DFT results

DFT-r2SCAN predicts that a (11-20)-oriented surface of TiTaSi2 (titanium tantalum silicide) (R-3m) (3.6 Å thick) has a vacuum work function of 4.50 eV.
DFT-r2SCAN gives a neutral Ti vacancy in TiSi (titanium monosilicide) (Cmmm) (calculated in a cell of 32 atoms) a DOS within ~0.4 eV of EF of 0.579 states/eV per atom.
DFT (LDA) gives a (110) thin film of GaP (gallium(III) phosphide) (~8 Å thick) an IP of 5.55 eV.
MACE-MPA-0 (machine-learned potential) gives AgCu3O2 (silver copper oxide) (R-3m) a cell volume per atom of 14.5 Å³ per atom.
PET-MAD-S 1.6 (machine-learned potential) gives a nanosheet of Sc2Ge2Se5 (P-3m1) (1L) (remark: doubtful: it includes the strain energy of another functional's geometry) an E_f of -1.10 eV atom⁻¹.
DFT-PBE gives a neutral W vacancy in α-tungsten silicide (+1% biaxial strain in the (001) plane, 27-atom supercell) a mean outward relaxation of the nearest neighbours around the defect of -0.023 Å and a maximum atomic displacement in the host lattice of 0.037 Å.
DFT-PBE gives a neutral Ba vacancy in BaSrZn2Ge2 (barium strontium zinc germanide) (P-6m2) (calculated in a cell of 24 atoms) a DOS within ~0.4 eV of EF of 0.415 states/eV per atom.
HSE06@PBE predicts that a neutral Se vacancy in Cd5S2Se2Te (I-4m2) (calculated in a cell of 30 atoms) has a calculated largest Eg near the Fermi energy of 1.418 eV and a calculated HOMO-LUMO gap of 1.418 eV.